Simulation summary

According to r2SCAN, wurtzite-stannite Cu<sub>2</sub>MgSiSe<sub>4</sub> has an isochoric specific heat at 298 K of 0.372 J/(g K).
At the r²SCAN+rVV10 level, Sr2ZnBiSb in Cmc21 shows an isochoric specific heat at 298 K of 0.213 J/(g K).